{"compound": "cubic Zr4C3O", "space_group": "Pm-3m", "method": "GGA-PBEsol", "ΔE_f [eV per atom]": -1.43}
{"compound": "trigonal ScHf2N3", "space_group": "P-3m1", "method": "r²SCAN+SOC", "ΔE_f [eV per atom]": -2.04}
{"compound": "orthorhombic Ti2N2O", "space_group": "Cmc2_1", "method": "GGA-PBEsol", "ΔE_f [eV per atom]": -1.87}
{"compound": "orthorhombic Au2Al", "space_group": "Cmmm", "method": "RPA@r²SCAN", "ΔE_f [eV per atom]": -0.24, "measured": "Au2Al (γ): formation enthalpy = -104.7 kJ/mol"}
{"compound": "tetragonal Y2LuInO", "space_group": "P4/mmm", "method": "r²SCAN+D3(BJ)-ATM", "ΔE_f [eV per atom]": -1.58}
{"compound": "tetragonal BeGeSb2", "space_group": "I-42d", "method": "TPSS", "ΔE_f [eV per atom]": 0.06}
{"compound": "tetragonal Pb3ZrTi2O9", "space_group": "P4mm", "method": "DFT-LDA", "remark": "doubtful: it includes the strain energy of another functional's geometry", "ΔE_f [eV per atom]": -2.70}
{"compound": "rhombohedral Ta2VMoC4", "space_group": "R3m", "method": "SevenNet-l3i5 (machine-learned potential)", "ΔE_f [eV per atom]": -0.41}
{"compound": "Sc6O", "space_group": "P-31m", "method": "DFT-LDA", "remark": "doubtful: it includes the strain energy of another functional's geometry", "ΔE_f [eV per atom]": -0.96}
{"compound": "NaInF2Cl2", "space_group": "P4/mmm", "method": "r²SCAN", "ΔE_f [eV per atom]": -2.18}
{"compound": "Ag4I3Cl", "space_group": "Pm-3m", "method": "r²SCAN", "ΔE_f [eV per atom]": -0.43}
{"compound": "cubic MgScAuCu", "space_group": "F-43m", "method": "vdW-DF", "ΔE_f [eV per atom]": -0.52}
{"compound": "LaAlGa2O6", "space_group": "R-3", "method": "r²SCAN", "ΔE_f [eV per atom]": -2.76}
{"compound": "tetragonal CaNiSi", "space_group": "P4/nmm", "method": "OFR2", "ΔE_f [eV per atom]": -0.58}
{"compound": "rhombohedral MgSc2HfO6", "space_group": "R3", "method": "GGA-PBEsol", "ΔE_f [eV per atom]": -3.40}
{"compound": "cubic W3Ag", "space_group": "Pm-3m", "method": "RPA@r²SCAN", "ΔE_f [eV per atom]": 0.57}